DFT results

| crystal | space group | system | method | remark | result |
|---|---|---|---|---|---|
| ordered Hf₀.₅Ti₀.₅TaSi₂ | Pmmm | - | PBEsol | - | near-Fermi-level density of states (DOS, window half-width ≈ 0.2 eV) 0.508 states/eV per atom |
| ScAgHfS4 | Imma | - | PBEsol | - | atomic volume 21.2 Å³/atom |
| Rh₄CoNiAl₆ | C2/m | - | MACE-MPA-0 (machine-learned potential) | without LO-TO splitting | highest phonon wavenumber at q = 0 (without LO–TO splitting) 338 cm⁻¹ |
| Y3InTe6 | R3m | on the lattice of Bi3InTe6 | r2SCAN+D3(BJ) | - | mean nearest-neighbour (NN) spacing 3.000 Å; average nearest-neighbor distance at the 6-coordinate Y site 3.091 Å |
| B₂S₂O₉ | C2 | +1.5% biaxial strain in the (001) plane | SevenNet-0+D3(BJ) (machine-learned potential) | - | atomic volume 11.1 Å³/atom |
| Zn₂LuSbO₆ | C2/m | - | MACE-MPA-0 (machine-learned potential) | - | atomic volume 12.0 Å³/atom |
| CuV₂O₆ | P-1 | -2% uniaxial strain along [001] | HSE06 | - | computed energy band gap 3.48 eV |
| BaGa₂GeO₆ | R3 | R3 order with 33% unlike pairs | LAK | doubtful: it includes the strain energy of another functional's geometry | formation energy per atom -2.22 eV per atom |
| K2HgSiTe4 | I-42m | - | HSE06 | - | atomic volume 34.1 Å³/atom |
| In4GaP4Bi | R3m | - | LDA | - | near-Fermi-level density of states (DOS, window half-width ≈ 0.2 eV) 0.120 states/eV per atom |
| Os4FeGa5 | P4/mmm | +0.8% biaxial strain in the (110) plane | PBEsol | - | magnetic moment 0.11 μB/atom |
| Co2InAg3Au4 | Amm2 | - | r2SCAN | not the ground state | formation energy per atom 0.03 eV per atom |